According to DFT (r2SCAN), CuTiB in #164 has a V/N of 11.5 Å^3/atom.

According to DFT (r2SCAN), Hf2Au3Ag in P4mm has a V/N of 18.4 Å^3/atom.